First-principles data

Within ωB97X-D3(BJ), the gas-phase ligand exchange InCl3 + Si2H6 → InHCl2 + SiH3SiH2Cl is found to have a reaction entropy at 298 K and 1 bar of 23.5 J/(mol K) and a zero-point contribution to the reaction enthalpy of -1.4 kJ/mol.

the bimolecular gas-phase insertion step SiCl2 + ZnCl2 → Zn(SiCl3)Cl was studied in ωB97X-D3(BJ), where its reaction entropy at 298 K and 1 bar equals -156.4 J/(mol K) and its zero-point contribution to the reaction enthalpy equals 6.0 kJ/mol.